DFT results

r2SCAN meta-GGA gives Zr$_{4}$CoBi in P2$_{1}$/m, monoclinic a mean Bader basin volume (Zr) of 18.8 Å³, a mean Bader basin volume (Co) of 21.9 Å³ and a mean Bader basin volume (Bi) of 35.9 Å³. r2SCAN meta-GGA predicts that Ta$_{4}$NiB in P4/mcc, tetragonal has a mean Bader basin volume (Ta) of 15.3 Å³, a mean Bader basin volume (Ni) of 14.1 Å³ and a mean Bader basin volume (B) of 11.5 Å³. r2SCAN+rVV10 gives Sr$_{3}$Ni$_{2}$Sb$_{4}$ in C2/m, monoclinic a mean Bader basin volume (Sr) of 20.2 Å³, a mean Bader basin volume (Ni) of 20.6 Å³ and a mean Bader basin volume (Sb) of 35.8 Å³. r2SCAN meta-GGA predicts that Gd$_{2}$Pd$_{6}$Si in R-3m, rhombohedral has a mean Bader basin volume (Gd) of 16.5 Å³, a mean Bader basin volume (Pd) of 19.2 Å³ and a mean Bader basin volume (Si) of 10.9 Å³. r2SCAN meta-GGA gives La$_{2}$RuIr$_{3}$Si$_{4}$ in P-4m2, tetragonal a mean Bader basin volume (La) of 19.4 Å³, a mean Bader basin volume (Ru) of 18.8 Å³, a mean Bader basin volume (Ir) of 23.5 Å³ and a mean Bader basin volume (Si) of 12.0 Å³. r2SCAN meta-GGA predicts that Ni6Cu5Sb in P2/m has a mean Bader basin volume (Ni) of 11.3 Å³, a mean Bader basin volume (Cu) of 11.0 Å³ and a mean Bader basin volume (Sb) of 15.8 Å³. r2SCAN+U predicts that NbVO4 in C2/c has a mean Bader basin volume (Nb) of 8.9 Å³, a mean Bader basin volume (V) of 7.9 Å³ and a mean Bader basin volume (O) of 11.1 Å³. r2SCAN+U predicts that Rb$_{2}$FeO$_{4}$ (rubidium ferrate) in Pnma, orthorhombic has a mean Bader basin volume (Rb) of 25.0 Å³, a mean Bader basin volume (Fe) of 7.5 Å³ and a mean Bader basin volume (O) of 17.5 Å³.